According to DFT-PBEsol, tetragonal intermetallic RuCu₂Al₃ [P4/mmm, no. 123] has a lowest zone-center optical phonon frequency (negative if imaginary) of 121.9 1/cm, a phonon-limited basal-plane resistivity at room temperature of 6.913 micro-ohm cm, a ρc (phonon-limited, 300 K) of 9.667 micro-ohm cm, an electron-phonon coupling strength λ of 0.198 and a conduction-electron mean free path at room temperature of 22.62 nm. At the DFT-r2SCAN level, rock-salt zirconium monocarbide [Fm-3m, no. 225] (-1.5% biaxial strain in the (110) plane) shows a lowest zone-center optical phonon frequency (negative if imaginary) of 400.8 1/cm. According to SevenNet-l3i5+D3(BJ) (machine-learned potential), rhombohedral ordered Hg₀.₄Zn₀.₆Se₀.₈Te₀.₂ [R3m, no. 160] (+0.5% biaxial strain in the (0001) plane) has a lowest zone-center optical phonon frequency (negative if imaginary) of 17.04 1/cm. According to PET-OMat-S (machine-learned potential), Ag2Rh5 [I4/mmm] (+3% uniaxial strain along [001], other dimensions held) has a lowest zone-center optical phonon frequency (negative if imaginary) of 54.66 1/cm. According to DFT-r2SCAN, orthorhombic ordered Ge₀.₇₅Sn₀.₂₅S₀.₅Se₀.₅ [Cmmm, no. 65] has a lowest zone-center optical phonon frequency (negative if imaginary) of -168.1 1/cm. According to PET-OMAD-S (machine-learned potential), rhombohedral intermetallic La₄Zn₃Ga [R-3m, no. 166] has a lowest zone-center optical phonon frequency (negative if imaginary) of 48.59 1/cm. According to DFT-PBEsol, monoclinic Ba₂LaNbO₆ (barium lanthanum niobium oxide) [C2/m, no. 12] (-2% uniaxial strain along [100]) has a lowest zone-center optical phonon frequency (negative if imaginary) of 65.74 1/cm. At the DFT-r2SCAN level, Cs2Pb2I2Cl3Br [Amm2] (+1.8% shear strain between [100] and [001]) shows a lowest zone-center optical phonon frequency (negative if imaginary) of 12.22 1/cm. According to DFT-r2SCAN, monoclinic K₂ThCu₂S₄ (potassium thorium copper sulfide) [C2/m, no. 12] (+1.5% biaxial strain in the (100) plane, other dimensions held) has a lowest zone-center optical phonon frequency (negative if imaginary) of 67.28 1/cm, a ⟨ε∞⟩ of 5.239 and a static refractive index n(0) averaged over directions of 2.289. At the N12 level, cubic Ti₃TaN (titanium tantalum nitride) [Pm-3m, no. 221] shows a lowest zone-center optical phonon frequency (negative if imaginary) of 166.6 1/cm. According to DFT-PBEsol, cubic caesium cadmium chloride [Pm-3m, no. 221] (+3% biaxial strain in the (001) plane) has a lowest zone-center optical phonon frequency (negative if imaginary) of 41.09 1/cm. At the DFT-r2SCAN level, monoclinic yttrium pentaphosphide [P2₁/m, no. 11] (+1.6% uniaxial strain along [010]) shows a lowest zone-center optical phonon frequency (negative if imaginary) of 102.8 1/cm. At the DFT-HSE06 level, hexagonal ordered Sn₀.₅Ge₀.₂₅Si₀.₂₅ [P-6m2, no. 187] shows a lowest zone-center optical phonon frequency (negative if imaginary) of 39.61 1/cm. At the SG4 level, zinc-blende GaAs [F-43m] (+2.4% uniaxial strain along [111]) shows a lowest zone-center optical phonon frequency (negative if imaginary) of 254.2 1/cm. At the DFT-r2SCAN level, tetragonal ordered In₀.₅Ga₀.₅As₀.₂₅Sb₀.₇₅ [P-4m2, no. 115] (on the lattice of In2Al2AsSb3) shows a lowest zone-center optical phonon frequency (negative if imaginary) of 44.87 1/cm. According to DFT-PBEsol, tetragonal intermetallic TiVAl₂ [I4/mmm, no. 139] has a lowest zone-center optical phonon frequency (negative if imaginary) of 173.8 1/cm, a phonon-limited basal-plane resistivity at room temperature of 21.74 micro-ohm cm, a ρc (phonon-limited, 300 K) of 23.59 micro-ohm cm, an electron-phonon coupling strength λ of 0.432 and a conduction-electron mean free path at room temperature of 5.534 nm. According to DFT-PBEsol, cubic intermetallic ScAgPdIn [F-43m, no. 216] has a lowest zone-center optical phonon frequency (negative if imaginary) of 87.59 1/cm. At the PET-MAD-S 1.6 (machine-learned potential) level, Pb2HgSe2Te [P-3m1] shows a lowest zone-center optical phonon frequency (negative if imaginary) of 26.22 1/cm. According to PET-OMat-S (machine-learned potential), orthorhombic intermetallic Mg₂Rh₃In [Cmmm, no. 65] (-1.5% uniaxial strain along [100]) has a lowest zone-center optical phonon frequency (negative if imaginary) of 78.56 1/cm. At the AM05 level, tetragonal intermetallic InPb [P4/mmm, no. 123] shows a lowest zone-center optical phonon frequency (negative if imaginary) of 45.98 1/cm. According to DFT-PBEsol, tetragonal intermetallic MnFeAl₂ [P4/mmm, no. 123] (+1% biaxial strain in the (100) plane) has a lowest zone-center optical phonon frequency (negative if imaginary) of 210.6 1/cm. According to PET-MAD-S 1.6+D3(BJ) (machine-learned potential), monoclinic ordered Mo₀.₅W₀.₅Se₁.₇₅S₀.₂₅ [Cm, no. 8] (-1.5% uniaxial strain along [001]) has a lowest zone-center optical phonon frequency (negative if imaginary) of 20.87 1/cm. According to DFT-r2SCAN, trigonal lanthanum yttrium oxide [P-3m1, no. 164] (at 2.5 GPa) has a lowest zone-center optical phonon frequency (negative if imaginary) of 76.77 1/cm, a lattice thermal conductivity at room temperature, averaged over x, y and z of 4.092 W/m·K, a 300 K lattice thermal conductivity (LTC) transverse to the c axis of 4.113 W/m·K, a c-axis κ_lat at room temperature of 4.051 W/m·K and a κl,avg (300 K, no isotope scattering) of 4.094 W/m·K. According to DFT-HSE06, rhombohedral intermetallic BaPdCdGa [R3m, no. 160] (-1% uniaxial strain along [0001]) has a lowest zone-center optical phonon frequency (negative if imaginary) of 61.79 1/cm. At the DFT-r2SCAN level, K4LiI5 [R-3m] shows a lowest zone-center optical phonon frequency (negative if imaginary) of -58.23 1/cm, a ⟨ε∞⟩ of 2.887, a static refractive index n(0) averaged over directions of 1.699 and a birefringence (ne − no) of -0.002. At the DFT-r2SCAN level, rhombohedral Na₂LaO₆I [R-3, no. 148] (+2% biaxial strain in the (11-20) plane, other dimensions held) shows a lowest zone-center optical phonon frequency (negative if imaginary) of 90.85 1/cm, a ⟨ε∞⟩ of 3.390 and a static refractive index n(0) averaged over directions of 1.841. At the rVV10 level, rhombohedral Hf₂TiSe₆ (hafnium titanium selenide) [R-3, no. 148] shows a lowest zone-center optical phonon frequency (negative if imaginary) of 52.19 1/cm. At the rVV10 level, orthorhombic CdSn₃O₄ (cadmium tin oxide) [Amm2, no. 38] shows a lowest zone-center optical phonon frequency (negative if imaginary) of 65.18 1/cm. At the DFT-PBEsol level, orthorhombic Rb₂CuBr₃Cl [Amm2, no. 38] (on the lattice of Rb2AgBr3Cl) shows a lowest zone-center optical phonon frequency (negative if imaginary) of 42.94 1/cm. At the PET-OMat-S (machine-learned potential) level, orthorhombic ordered Al₀.₅In₀.₅P₀.₂₅As₀.₂₅Sb₀.₅ [Fmm2, no. 42] (+1% uniaxial strain along [100]) shows a lowest zone-center optical phonon frequency (negative if imaginary) of 59.22 1/cm. At the DFT-PBEsol level, tetragonal intermetallic Ru₂Ni₃Ag [P4/mmm, no. 123] (on the lattice of Fe2Ni3Ag) shows a lowest zone-center optical phonon frequency (negative if imaginary) of 105.8 1/cm. According to DFT-PBEsol, tetragonal intermetallic Ag₂Zn [I4/mmm, no. 139] (+2.4% biaxial strain in the (100) plane, other dimensions held) has a lowest zone-center optical phonon frequency (negative if imaginary) of 79.84 1/cm.